{"formula": "KNa2SbCl6", "sg": "R3, no. 146", "xc": "r2SCAN+rVV10", "computed electronic band gap [eV]": 3.90}
{"formula": "SrLaIr2Ga2", "sg": "P-3m1, no. 164", "xc": "r2SCAN", "mean atomic volume [Å³/atom]": 23.0}
{"formula": "Hg3O2Cl2", "sg": "P21/c", "xc": "r2SCAN", "electron effective mass [m₀]": 0.28}
{"formula": "Sr2AuGe2Si", "sg": "Fmmm, no. 69", "xc": "r2SCAN", "silicon 3p occupation number per atom": 3.4, "centroid of the occupied Si 3p PDOS (EF = 0) [eV]": -3.09}
{"formula": "Sr3Ga2P4", "sg": "Pnnm, no. 58", "xc": "r2SCAN+rVV10", "gallium 4s occupation number per atom": 1.0, "occupied Ga 4s band center relative to the valence band maximum [eV]": -7.24, "gallium 4p occupation number per atom": 1.9, "phosphorus 3p occupation number per atom": 4.3, "occupied P 3p band center relative to the valence band maximum [eV]": -2.09}
{"formula": "Ca4Bi2O9", "sg": "P21/c, no. 14", "xc": "r2SCAN shifted to the HSE06 gap", "computed absorption threshold measured from the band-gap energy [eV]": 0.12, "direct absorption edge (α = 10 μm⁻¹) [eV]": 3.18, "α_dir(589 nm) [per μm]": 0.00, "ideal solar cell efficiency η (thickness L = 0.5 μm, direct absorption) [%]": 10.0}
{"formula": "Ge2SeS3", "sg": "Cm, no. 8", "xc": "r2SCAN+rVV10", "mh at 19° to [001] [m₀]": 1.5, "hole effective mass along the b axis [m₀]": 2.0, "hole effective mass at 19° from the normal to the bc plane [m₀]": 3.7}
{"formula": "SrAgP2O7", "sg": "P21/c", "xc": "r2SCAN", "hole effective mass along the b axis [m₀]": 16, "hole effective mass along a [m₀]": 26}